Calculated properties

| Formula | Symmetry | System | Theory | Remark | Result |
|---|---|---|---|---|---|
| uncovered (111) face of iridium | - | band of the wag of NH2 bonded to two Ir (the lower in wavenumber of 2 such; one mode per cell) at the reacting site after the step N2H4 → NH2* + NH2* (N2H4 dissociates at its N-N bond), lateral cell size 1.0 nm² | r²SCAN+rVV10 | not checked against measurements; the product may have lower forms | infrared intensity per cell for polarization perpendicular to the surface 0.0 km/mol |
| AlI on Al-terminated Ni2Al3(10-11) | - | - | RPBE//rev-vdW-DF2 | the same calculation in rev-vdW-DF2 missed its lab check | energy of adsorption (negative = exothermic) -2.18 eV; formation energy relative to Al(s), HI(g) and H2(g) -1.78 eV |
| zinc and molybdenum co-doped zinc blende AlN, 25 at.% Zn and 8.33 at.% Mo on the cation sublattice | - | cell and ions relaxed to zero stress, single Al32Zn12Mo4N48 SQS cell | r²SCAN+rVV10 | - | V per cation 22.02 Å³ |
| rock-salt GaN co-doped with 25 at.% Ca and 12.5 at.% Nb (cation basis) | - | cell and ions relaxed to zero stress, single Ga30Ca12Nb6N48 SQS cell | PBEsol | the same calculation in r2SCAN+rVV10 missed its lab check | relative energy (wurtzite phase = 0) 256.3 meV per formula unit |
| VN | P-6m2 | Be on N's site, rich limits set by the pure elements or spontaneous vacancies, ignoring other compounds | RPBE on r²SCAN geometries | not checked against measurements; a structure wasn't relaxed in its final electronic state | dissolution energy of Be from bulk Be (V-rich) 3.74 eV; dissolution energy of Be from bulk Be (N-rich) 5.69 eV |
| 4H-SiC | P63mc | Ge on Si's site next to a vacancy of C, on the hexagonal site of Si and the quasi-cubic site of C, net spin 0 μB at charge +2 and 1 μB at charge +1 | r²SCAN | such values missed their lab check | FWHM at 0 K of the luminescence from electron capture by a centre of charge +2 0.32 eV; full width at half maximum of the emission band at 0 K for hole capture at charge +1 0.38 eV |
| sp²-hybridized amorphous BN | - | reaction B-N + HBr → B-Br + H-N of one molecule with one B-N bond, transition state for attack at the B of one BN3 unit, on a typical 1.44 Å bond whose leaving N is shared by 3 B at 110° and 119° to it | r²SCAN+rVV10 | the glass is a bond-switching model; the highest of 3 saddles | imag. freq. (rest of host fixed) 307 cm⁻¹; r(B_attacked–N_leaving) 1.48 Å; distance from the molecule-derived Br to the attacked B site 3.09 Å; separation of the migrating hydrogen from the molecule-derived bromine 1.59 Å; N···H distance (leaving atom to transferred atom) 1.50 Å |
| reaction Si3H8* → SiH3SiHSiH3* + H* on Si-terminated CoSi2(111) precovered with 2.7 Me-amd per nm² | - | 1.49 nm² cell, Me-amd: N,N'-dimethylacetamidinate | optB88-vdW//rev-vdW-DF2 | the same calculation in rev-vdW-DF2 missed its lab check on clean surfaces' barriers; the layer rearranges into a lower form than its reference; the layer has a lower arrangement that the search missed; the surface itself rearranges; the layer rearranges into a higher form than its reference, and a lower one may exist | reverse activation barrier from the separately adsorbed products 0.79 eV |
| amorphous indium gallium zinc oxide with an atomic ratio of In:Ga:Zn = 1:1:2 | - | Ga atom (neighbours O at 1.86, 1.86, 1.86 and 1.97 Å; nearest metal Ga at 2.83 Å; 3.33 Å from the defect) at an O vacancy (charge +2; the missing O was bonded to 1 Ga and 3 Zn; nearest metals Zn at 1.7 Å, Zn at 2.4 Å, Ga at 2.4 Å, Zn at 3.0 Å and Ga at 3.3 Å) | r²SCAN ΔSCF | not checked against measurements; a learned potential made the glass; includes a lasting rearrangement of the glass; without the cell's charged background, about 0.2 eV higher per unit of positive charge | Ga 2p binding energy relative to the average for gallium in the defect-free film 0.49 eV |
| gaseous InF(OH) | - | name: fluoro(hydroxo)indium | binary-encounter-Bethe (BEB) theory on G0W0 levels//ωB97X-D3(BJ) | not checked against measurements | total cross section for ionization by electron impact at 70 eV 7.36 Å²; total cross section for ionization by electron impact at 100 eV 7.61 Å²; total cross section for ionization by electron impact at 200 eV 6.73 Å²; total cross section for ionization by electron impact at 500 eV 4.37 Å²; total cross section for ionization by electron impact at 1000 eV 2.77 Å² |
| α-quartz SiO2 | P3221 | Re on Si's site, charge 0, spin 1/2, about C2 symmetry, nucleus: O with 1 Si at 1.63 Å and 1 Re at 1.86 Å, 1.86 Å from the atom with the most spin, mean of 2 alike | PBEsol on HSE06 geometries | - | isotropic ¹⁷O HFCC 3.22 MHz; anisotropic ¹⁷O hyperfine coupling constant b (A∥ = a + 2b) -8.75 MHz; ¹⁷O CQ -3.54 MHz; ∫(ρ↑ − ρ↓) dV over the atom's Voronoi cell 0.058 electrons |
| reaction Rh(EtCp)(cod)* → Rh(cod)* + (EtCp)* on Rh(211) precovered with 7.9 O per nm² | - | 1.78 nm² cell, cod: 1,5-cyclooctadiene | optB88-vdW//rev-vdW-DF2 | the same calculation in rev-vdW-DF2 missed its lab check on clean surfaces' barriers; any barrier to entering the layer is left out | apparent activation energy relative to the gas-phase reactant -0.85 eV |
| O at an interstitial site in low-density amorphous InGaZnO4, ρ = 5.24 g cm⁻³ | - | at a site where it rests at charge 0 as a peroxide ion, with O bonded to Ga at 1.93 Å, Zn at 2.25 Å, In at 2.48 Å, and O bonded to Zn at 2.11 Å, In at 2.15 Å, Zn at 2.38 Å | HSE06 (relaxed in HSE06) | a learned potential made the glass; not checked against measurements, and a related check on crystals missed; one site in one model; includes a lasting rearrangement of the glass; a lower form of another sort isn't counted | U_eff -0.82 eV |
| Sc in place of one Al atom 2.3 Å below the Al-terminated θ-CuAl2(001) surface | - | - | BEEF-vdW on rescaled rev-vdW-DF2 geometries | the same calculation in rev-vdW-DF2 missed its lab check on pure metals | Sc-for-Al substitution energy vs. solid scandium and aluminum -0.56 eV; segregation energy E_seg with respect to the same type of site at a depth of 4.7 Å (negative if this site is favoured) 0.23 eV |
| amorphous In-Zn oxide (In:Zn = 1:2) | - | In atom (with a share of the trapped electrons; neighbours O at 2.18, 2.18 and 2.24 Å; nearest metal Zn at 2.56 Å; 1.91 Å from the defect) at an O vacancy holding one H (charge -1; as H on metal; the missing O was bonded to 2 In and 2 Zn; nearest metals Zn at 1.9 Å, In at 1.9 Å, Zn at 2.4 Å, In at 2.6 Å and Zn at 3.0 Å) | LAK ΔSCF on r²SCAN geometries | not checked against measurements; a learned potential made the glass; it may ionize in a larger cell; metals trap two of the electrons, and in HSE06 such forms are almost never as stable as charge +1; without the cell's charged background, about 0.2 eV higher per unit of positive charge | In 3d binding energy relative to the average for indium in the defect-free film -0.45 eV |
| hexagonal La2O3 | P-3m1 | F on O's site next to Zr on La's site, in its lowest form at each charge | DD-r²SCAN | not checked against measurements | algebraically smallest eigenvalue of Pij, the elastic dipole tensor, in the +2 charge state with EF at the valence-band edge (positive if the crystal expands) -7.5 eV; middle principal elastic dipole moment at charge +2, Fermi level at VBM (sign convention: positive expands the crystal) -4.2 eV; highest elastic dipole principal value for the defect with charge +2, Fermi level at the top of the valence band (expansion positive) -0.1 eV |
| monoclinic ZrO2 | - | fluorine on the oxygen site complexed with strontium on the zirconium site (F_O–Sr_Zr), charge 0, spin 1/2, on the O site with 3 Zr at a mean 2.09 Å, about C1 symmetry, nucleus: Sr with 1 F at 2.30 Å and 6 O at 2.32 to 2.48 Å, part of the defect, 2.38 Å from the atom with the most spin | PBEsol on HSE06 geometries | this charge is never the stable one; the isotropic part lacks core polarization | ⁸⁷Sr Fermi contact constant a -14.2 MHz; b(⁸⁷Sr) (hyperfine convention A∥ = a + 2b) -5.65 MHz |
| B–O bond scission by H3PO4(aq) in the B(OH)2-OSi(OH)3 cluster model of borosilicate glass | - | no additional explicit waters, 1 M etchant, associative pathway | r²SCAN-D4/SMD//B3LYP-D4 | this method missed its lab check | maximum Gibbs energy rise from the reactants or any minimum to a later transition state at 25 °C 50.0 kJ/mol; lg(k/s⁻¹) per bond from Eyring theory at 25 °C and c(etchant) = 1 mol/L 4.0 |
| bare Ag(111) | - | ordered monolayer of the amine C10H6F17N (R-NH2 → RNH2*, R = 1H,1H,2H,2H-perfluorodecyl), 3.47 molecules per nm², 1 per cell | rev-vdW-DF2 | not checked against measurements | average reaction energy per adsorbate (uncoated surface and gas as reference, negative = favourable) -1.20 eV; reaction energy per unit area relative to the uncoated surface and gas-phase molecules (negative = favorable) -4.2 eV/nm²; Φ_bare 4.76 eV |
| the reaction CH3CH2OH* → CH3CH2O* + H* on Mo(110) precovered with 1.1 PhMe per nm² | - | 1.75 nm² cell | rev-vdW-DF2 | - | transition-state O–H bond length for the bond being broken 1.18 Å; modulus of the imaginary harmonic frequency of the transition structure on a rigid slab 1118 cm⁻¹; net QTAIM charge on the adsorbate in the transition state -0.39 e; ZPE difference between transition state and initial state -0.17 eV |
| corundum (Al2O3) | - | technetium on the aluminum site (Tc_Al), charge 0, spin 1, about C1 symmetry, nucleus: O with 3 Al at 1.82 to 1.96 Å and 1 Tc at 2.04 Å, 2.04 Å from the atom with the most spin | HSE06 | - | isotropic ¹⁷O HFCC -1.60 MHz; anisotropic ¹⁷O hyperfine coupling constant b (A∥ = a + 2b) -3.37 MHz; ¹⁷O CQ 2.57 MHz; asymmetry parameter η 0.74; ∫(ρ↑ − ρ↓) dV over the atom's Voronoi cell 0.043 electrons; Np↑ − Np↓ in the atom's PAW sphere 0.017 electrons |
| reaction Pt(MeCp)(CH3)3(g) + 3/4 HCHO(g) → Pt(s) + cyclo[C(CH2)CHCHCHCH](g) + 3/2 C2H2(g) + 3/4 CO(g) + 17/4 H2(g) | - | - | optB88-vdW//rev-vdW-DF2 | this method missed its lab check, putting depositions too far uphill | electronic contribution to the reaction energy 4.95 eV; thermodynamic driving force as ΔG of reaction at 200 °C, each gas at 1 bar 0.47 eV; thermodynamic driving force as ΔG of reaction at 300 °C, each gas at 1 bar -0.26 eV; thermodynamic driving force as ΔG of reaction at 400 °C, each gas at 1 bar -1.00 eV |
| zinc-blende GaAs | - | silicon on the arsenic site complexed with a gallium vacancy defect (Si_As–Vac_Ga), charge -1, spin 1/2, about Cs symmetry, nucleus: As with 3 Ga at 2.46 Å, with the most spin | PBEsol on HSE06 geometries | this charge is never the stable one; not a gapped ground state in this method; the isotropic part lacks core polarization; in a test radical the isotropic part was over 25% off the all-electron value | isotropic part of the ⁷⁵As hyperfine interaction 162 MHz; axial component T of the As-75 hyperfine tensor (A∥ = a_iso + 2T) 92.1 MHz |
| amorphous indium gallium zinc oxide with an atomic ratio of In:Ga:Zn = 3:1:1 | - | H atom (neighbours In at 1.91 Å (which has 5 O), In at 2.08 Å (5 O), In at 2.37 Å (5 O); nearest O at 2.55 and 2.64 Å; H at 2.30 Å) at an O vacancy holding two H (charge 0; as two H on metals; the missing O was bonded to 3 In and 1 Zn; nearest metals In at 2.1 Å, In at 2.1 Å, Zn at 2.3 Å, In at 2.5 Å and Zn at 2.9 Å) | r²SCAN | such values missed their lab check, which had only other elements; a learned potential made the glass | NQCC C_Q for ²H 0.048 MHz; electric field gradient asymmetry parameter 0.31 |
| bimolecular gas-phase exchange B(CH2CH3)2(CH3) + Zn(C2H5)2 → B(CH2CH3)3 + Zn(C2H5)(CH3) | - | - | ωB97M-V//ωB97X-D3(BJ) | - | Eckart tunneling correction factor for the highest transition state at 100 °C 1; Eckart tunneling correction factor for the highest transition state at 200 °C 1; Eckart tunneling correction factor for the highest transition state at 300 °C 1; Eckart tunneling correction factor for the highest transition state at 400 °C 1 |
| ZrSiO4 | I41/amd, tetragonal | aluminum on the silicon site (Al_Si), charge +1, spin 1, about C2 symmetry, nucleus: O with 1 Si at 1.63 Å and 2 Zr at 2.14 to 2.28 Å, 2.81 Å from the atom with the most spin, mean of 2 alike | HSE06 | a lower, rearranged state exists | ¹⁷O principal hyperfine coupling constant (smallest in magnitude) 0.69 MHz; ¹⁷O HFC principal value Aii (second largest in magnitude) 0.89 MHz; principal component of A(¹⁷O) with the largest absolute value -5.52 MHz; core-polarization contribution to the ¹⁷O isotropic hyperfine coupling constant 1.58 MHz |
| HfC | Fm-3m, cubic | vacancy-assisted magnesium migration, Hf-site substitutional–vacancy pair, vacancy also on the Hf site | PBEsol on r²SCAN geometries | not checked against measurements; a lower path may be missing; activation energies built on it missed their lab check | migration barrier in all three dimensions 5.05 eV; maximum saddle-point energy of the dopant-moving jumps, with the lowest dopant–vacancy pair as zero 2.42 eV |
| Si(100)-(2×1), with one I on each dimer atom | - | etch step (*Si)2(*SiI)SiI + H(g) → Si-H-Si, with the radical bridging the two atoms whose bond has parted (H• breaking the Si-Si back bond), 1.18 nm² cell | RPBE//r²SCAN+rVV10 | not checked against measurements; includes the strain of a crowded layer | energy of the product state with respect to the non-interacting reactants -0.91 eV |
| gaseous RuS3 | - | name: ruthenium trisulfide | binary-encounter-Bethe (BEB) theory on G0W0 levels//ωB97X-D3(BJ) | not checked against measurements | Maxwellian electron-impact ionization rate coefficient at Te = 2 eV 7.2e-16 m³/s; Maxwellian electron-impact ionization rate coefficient at Te = 3 eV 5.4e-15 m³/s; Maxwellian electron-impact ionization rate coefficient at Te = 5 eV 3.1e-14 m³/s; Maxwellian electron-impact ionization rate coefficient at Te = 10 eV 1.4e-13 m³/s |
| RhSi | Pnma, orthorhombic | vacancy-assisted manganese migration, Rh sublattice, paired with V_Rh, lattice parameters b < a < c, rich limits at the elemental references or the onset of spontaneous vacancy formation, other compounds not considered | RPBE on r²SCAN geometries | the same calculation in r2SCAN missed its lab check; an upper bound; diffusion in real samples may be far faster | activation energy of diffusion with equilibrium vacancies, Rh-rich 5.17 eV; activation energy of diffusion with equilibrium vacancies, Si-rich 3.59 eV |
| the aqueous cleavage of the Ge-Si bond of Ge(OH)3-SiH3 (a cluster model of SiGe) by HF2⁻ with NH4⁺ | - | 3 further explicit waters, etchant at 1 mol/L, its parts already together, associative path | ωB97M-V/SMD//B3LYP-D4 | this method missed its lab check; ωB97M-V's barriers for Ge and SiGe are far above those from measured etch rates | gas-phase electronic contribution to ΔG‡ at 25 °C 96.3 kJ/mol; implicit-solvent correction to the activation free energy at 25 °C 2.9 kJ/mol; vibrational zero-point term in the activation Gibbs energy at T = 25 °C 6.1 kJ/mol; thermal enthalpy contribution to the Gibbs free energy of activation at 25 °C -3.9 kJ/mol; entropic component of the activation free energy (−TΔS, 25 °C) 60.8 kJ/mol |
| hydroxylated bixbyite In2O3(111), with 3.4 bridging OH per nm² | - | reaction O-H* + SnBr4 → O-SnBr3* + HBr (first ligand exchange), 1.78 nm² cell | transition-state theory on RPBE//r²SCAN+rVV10 | r2SCAN+rVV10 missed its lab check on barriers; a lower path may exist; the products lie above the transition state; the saddle may be that of another motion | lg(r/s⁻¹) per free surface site, gas → TS, 1 Torr, 300 °C -8.9; lg(r/s⁻¹) per free surface site, gas → TS, 1 Torr, 400 °C -7.5; lg(k/s⁻¹), intermediate → TS, at 100 °C -4.9; lg(k/s⁻¹), intermediate → TS, at 200 °C -1.0; lg(k/s⁻¹), intermediate → TS, at 300 °C 1.5; lg(k/s⁻¹), intermediate → TS, at 400 °C 3.3 |